Simulation summary

According to r2SCAN on HSE06 geometries, the F_O–La_Hf complex in monoclinic HfO2 (P2_1/c, #14) (charge +1, spin 1/2, on the O site with 3 Hf at a mean 2.08 Å, about C1 symmetry, nucleus: Hf with 7 O at 2.01 to 2.32 Å, 2.11 Å from the atom with the most spin) has a net spin within the atom's Voronoi cell of -0.012 electrons. At the r2SCAN on HSE06 geometries level, a Be substitutional on Si neighboring a vanadium substitutional on Si in 4H-SiC (4H polytype, charge 0, spin 1/2, on the hexagonal site of Si and the quasi-cubic site of Si, about C1 symmetry, nucleus: C with 3 Si at 1.86 Å, with the most spin) shows a net spin within the atom's Voronoi cell of 0.525 electrons.